Calculated properties

Sn2Be2SbP3 (space group C2, no. 5)
functional: HSE06 hybrid DFT
calculated min. direct gap: 1.13 eV
bandgap calculated with spin–orbit coupling (SOC): 0.93 eV

Ge6SiO8 (space group F-43m, no. 216)
functional: HSE06 hybrid DFT
smallest HSE06 direct gap between the first and second conduction bands near the band edge (up to 5 eV): 0.98 eV

Sr2SeBr2 (space group P-3m1, no. 164)
functional: r2SCAN+rVV10
formation energy: -2.37 eV/atom

CrTaO4 (chromium tantalate) (space group I4_1md, no. 109)
functional: r2SCAN+U
magnetization M: 0.00 μB per atom

AlSr2Ge3 (space group P3m1, no. 156)
functional: r2SCAN meta-GGA
magnetization M: 0.00 μB per atom

CdSb4Te7 (space group P-3m1, no. 164)
functional: optB86b-vdW
mass density: 6.54 g/cm^3
energy relative to competing phases: 7 meV per atom

NbTi3O8 (space group P2/m, no. 10)
functional: r2SCAN meta-GGA
G: 107 GPa
Young modulus: 276 GPa

TiV3 (space group Immm)
functional: r2SCAN meta-GGA
mass density: 5.61 g/cm^3
energy relative to competing phases: 18 meV per atom
E_coh: 4.67 eV/atom
total DOS at the Fermi energy: 0.99 per eV per atom